Computed values

Measurements on Si (diamond, Fd-3m) find a highest zone-centre phonon of 15.56 THz (Raman spectroscopy). According to vdW-DF-cx, β-tin Si (I41/amd) (remark: without LO-TO splitting) has a highest optical phonon frequency at Γ of 339 cm⁻¹. According to PBE+D3(BJ), MoNbSe4 (P-6m2) (at 8 GPa) has a density of states N(E) averaged over approximately E<sub>F</sub> ± 0.2 eV of 0.429 states/eV per atom. At the PW91 level, Zr<sub>3</sub>GeO<sub>8</sub> (I-42m, No. 121) (+1.6% (001) biaxial strain) shows a calculated minimum direct band gap of 3.964 eV. At the PBEsol+D3(BJ) level, Ga<sub>4</sub>Te<sub>2</sub>SeS (P3m1, No. 156) (-1.2% (0001) biaxial strain) shows an average volume per atom of 25 A^3/atom. At the DFT (PBEsol) level, Ba<sub>3</sub>Ti<sub>2</sub>SnO<sub>9</sub> (P4/mmm, No. 123) shows a heat of formation of -2.9 eV/atom. According to DFT (PBEsol), HfTi<sub>2</sub>N<sub>3</sub> (I4/mmm, No. 139) (remark: doubtful: it includes the strain energy of another functional's geometry) has a heat of formation of -1.9 eV/atom. According to DFT (PBEsol), sphalerite zinc monoselenide (-1% (001) biaxial strain) has a strain energy per atom of 1.297 meV atom⁻¹ and a half-trace of the in-plane stress tensor (compression negative) of -0.812 GPa. According to DFT (PBE), Ru3Sb (Pm-3m) (on the lattice of Ni3Sb) has a density of states N(E) averaged over approximately E<sub>F</sub> ± 0.2 eV of 1.240 states/eV per atom, a Hill shear modulus of 132.1 GPa, an E<sub>VRH</sub> of 361.4 GPa, a c<sub>11</sub> of 565.8 GPa, a c<sub>12</sub> of 399.4 GPa and a c<sub>44</sub> of 180.2 GPa. According to DFT (PBEsol), wurtzite magnesium monoxide (-3% (11-20) biaxial strain) has a wavenumber of the lowest-lying optical phonon at the Brillouin zone centre (negative if imaginary) of 197.6 cm⁻¹. According to r2SCAN meta-GGA, alpha-anhydrous magnesium sulfate has an orientationally averaged effective hole mass (harmonic average) of 2.124 m₀. According to DFT (PBE), CuAl3 (Pm-3m) (remark: doubtful) has a mean Fermi speed of 12.78 10⁵ m/s. According to PET-MAD-S 1.6 (machine-learned potential), TaWC2 (R-3m) (-3% biaxial strain in the (10-10) plane) has a strain energy per atom of 28.16 meV atom⁻¹ and a half-trace of the in-plane stress tensor (compression negative) of -15.22 GPa. At the DFT (PBEsol) level, MnNi<sub>2</sub>TiO<sub>6</sub> (R3, No. 146) shows a lattice parameter along the a axis of 4.905 Å, a c lattice constant of 13.51 Å, a volumetric mass density of 5.595 g/cm³ and an average nearest-neighbor distance of 1.888 Å. Experiment gives unstrained AlN (hexagonal, P63mc) a band gap of 5.9 eV (293 K). According to GW (G₀W₀@PBE), layered hexagonal AlN (P63/mmc) (-2.4% uniaxial strain along [0001]) has a calculated bandgap energy of 5.0 eV. When Nb3Sn (Pm-3n) is measured, a = 5.295 Å (A15, single crystal, as-grown) and the density is 8.95 g/cm³ (Cr3Si type). At the DFT (PBEsol) level, cubic niobium-three-tin shows a lattice parameter along the a axis of 5.259 Å, a volumetric mass density of 9.075 g/cm³, an average nearest-neighbor distance of 2.707 Å, a minimum first-shell coordination distance d<sub>min</sub> of Sn of 2.940 Å and a largest Sn–ligand distance in the first coordination shell of 2.940 Å. According to DFT (PBEsol), VFePd<sub>3</sub>Ni<sub>3</sub> (P-4m2, No. 115) has a volumetric mass density of 10.06 g/cm³, an average nearest-neighbor distance of 2.568 Å, a lattice parameter along the a axis of 3.676 Å, a c lattice constant of 7.357 Å and an average distance from the V site to its 12 nearest neighbors of 2.628 Å. At the DFT (PBE) level, TiMoCN (P3m1, No. 156) (+1% [0001] uniaxial strain) shows an average volume per atom of 10 A^3/atom. According to MACE-MPA-0 (machine-learned potential), CaHfMoO<sub>6</sub> (P312, No. 149) has a Hill shear modulus of 43.65 GPa, an E<sub>VRH</sub> of 113.2 GPa, a c<sub>11</sub> of 225.5 GPa, a c<sub>12</sub> of 114.5 GPa, a c<sub>13</sub> of 49.53 GPa and a c<sub>33</sub> of 87.23 GPa. At the DFT (PBE) level, PbBi (C2/m, No. 12) (-0.8% (001) biaxial strain) shows a largest Pb–ligand distance in the first coordination shell of 3.400 Å and a relative change in the (001) interplanar spacing of 1.733 %. According to DFT (PBE), NbTi<sub>2</sub>MoN<sub>4</sub> (P4/mmm, No. 123) (remark: doubtful: it includes the strain energy of another functional's geometry) has a heat of formation of -1.1 eV/atom. According to PBE+D3(BJ), In<sub>2</sub>AlAs<sub>3</sub> (P3m1, No. 156) has a heat of formation of -0.2 eV/atom. According to DFT (PBEsol), HfWO5 (Pm) (-2% biaxial strain in the (001) plane) has a largest O–ligand distance in the first coordination shell of 2.118 Å and a relative change in the (001) interplanar spacing of 0.951 %. According to DFT-LDA, ordered PtSe<sub>1.5</sub>Te<sub>0.5</sub> (P3m1, No. 156) has an average volume per atom of 21 A^3/atom. At the MACE-MPA-0 (machine-learned potential) level, YGa<sub>2</sub>AlAs<sub>4</sub> (Pm, No. 6) (remark: without LO-TO splitting) shows a highest optical phonon frequency at Γ of 309 cm⁻¹.